O3-type NaCrS$_2$ by r²SCAN (remark: the magnetic order is undecided) => magnetic moment per atom 0.75 Bohr magnetons per atom
DyMg$_3$ (space group Fm$\bar{3}$m) by r²SCAN+rVV10 (remark: 4f moments left out) => magnetic moment per atom 0.00 Bohr magnetons per atom